HSE06 on r2SCAN geometries run on a-InGaZnO4 cooled at a rate of 3 × 10¹² K/s, In atom (bonded to 6 O; 4.00 Å from the defect) at an O vacancy (charge +2; the missing O was bonded to 2 In and 1 Ga; nearest metals In at 2.5 Å, In at 2.6 Å, Ga at 2.6 Å, Ga at 3.2 Å and Zn at 3.2 Å) (remark: such values missed their lab check, which had only other elements; a learned potential made the glass) finished: ¹¹⁵In quadrupole coupling C_Q (eQV_zz/h) = 261 MHz
HSE06 ΔSCF on r2SCAN geometries run on quartz (silicon(IV) oxide) (P3221, no. 154), P_Si, charge +1, atom: O with 1 P at 1.53 Å and 1 Si at 1.67 Å, 1.5 Å from the defect (remark: such values missed their lab check) finished: O 1s core-level shift relative to the perfect crystal = 2.46 eV